At the DFT (r2SCAN) level, Be4Hg2Zn2Te5Se3 (Cm) shows a hole effective mass mh* harmonically averaged over directions of 0.320 m_0 and an excess enthalpy over a mechanical mixture of P3m1 Be2HgZnTe4 and P3m1 Be2HgZnSe4 of 18.01 meV/atom.
At the DFT (r2SCAN) level, orthorhombic Ag3Zn6GaB2O12 (I222) (remark: doubtful) shows a hole effective mass mh* harmonically averaged over directions of 3.400 m_0.
According to DFT-PBEsol, cubic Ca6HfSe8 (Fm-3m) has a hole effective mass mh* harmonically averaged over directions of 0.456 m_0, a GH of 30.06 GPa, an aggregate Young's modulus Y (VRH) of 74.00 GPa, a second-order elastic constant C11 of 101.7 GPa, a second-order elastic constant C12 of 17.88 GPa and a second-order elastic constant C44 of 24.01 GPa.
At the DFT-PBEsol level, Sr4MgZnSb2As2 (Cm) shows a hole effective mass mh* harmonically averaged over directions of 0.273 m_0 and an excess enthalpy over a mechanical mixture of Cm Sr4MgZnSb4 and Cm Sr4MgZnAs4 of -0.716 meV/atom.
At the r2SCAN+D4 level, Mg2CdZn2Se5 (I-4m2) shows a hole effective mass mh* harmonically averaged over directions of 0.450 m_0.
According to N12, tetragonal Na4InBr5 (I4/m) has a hole effective mass mh* harmonically averaged over directions of 0.584 m_0.
According to r2SCAN+SOC, monoclinic AlB2P2As (C2) has a hole effective mass mh* harmonically averaged over directions of 0.265 m_0.
According to DFT (r2SCAN), rhombohedral MgNiO3 (R-3) (remark: doubtful) has a hole effective mass mh* harmonically averaged over directions of 5.949 m_0.
According to mTASK, triclinic Bi3SbP4S4 (P1) has a hole effective mass mh* harmonically averaged over directions of 0.454 m_0.
At the DFT-PBEsol level, hexagonal PbCdSe2 (P6_3mc) shows a hole effective mass mh* harmonically averaged over directions of 0.948 m_0.
At the DFT (LDA) level, a sheet of monoclinic Bi2STeI2 (Pm) (3-layer) shows a hole effective mass mh* harmonically averaged over directions of 0.743 m_0.
According to hybrid DFT (HSE06), monoclinic PbGeGa2F10 (C2) has a hole effective mass mh* harmonically averaged over directions of 4.827 m_0.
At the DFT (r2SCAN) level, SrAs2S6 (P-31m) (remark: doubtful) shows a hole effective mass mh* harmonically averaged over directions of 1.724 m_0.
According to DFT (r2SCAN), Ga5PAs4 (I-4m2) has a hole effective mass mh* harmonically averaged over directions of 0.143 m_0.
At the rVV10 level, rhombohedral CrS2 (R3m) shows a hole effective mass mh* harmonically averaged over directions of 1.538 m_0.
At the hybrid DFT (HSE06) level, monoclinic Sr6Se2Te3S (Cm) shows a hole effective mass mh* harmonically averaged over directions of 0.454 m_0 and an excess enthalpy over a mechanical mixture of P-3m1 Sr3SeTe2 and P-3m1 Sr3SeS2 of 19.73 meV/atom.